First-principles data

Ag5Pt [P-3m1, No. 164]; GGA-PBE; density of states within about 0.2 eV of the Fermi level 0.299 states/eV per atom